Simulation summary

## Si substituting for Al at the coincidence interface of Al-terminated θ-CuAl2(001) with Ti(0001), most stable site, one solute atom per 1.08 nm², matched at 3:15 surface cells, rotated by 15°, Ti strained by 0.1% and -3.6%
r2SCAN results
remark: an idealized interface, with no sites tried inside the Ti; the partner has distorted; the host has moments that may be an artifact; the interface was relaxed in a higher electronic state
smallest Si-Cu spacing around the Si solute: 2.40 Å
smallest Si-Ti spacing around the Si solute: 2.51 Å
smallest Si-Al spacing around the Si solute: 2.55 Å
V_Voronoi of the Si solute: 14.8 Å3